{"compound": "rhombohedral HgRhPd₃La", "space_group": "R3m, no. 160", "method": "LDA (VWN)", "remark": "doubtful: it includes the strain energy of another functional's geometry", "energy of mixing from LaPd4Hg and LaRh4Hg in the F-43m structure [meV/atom]": 25.21}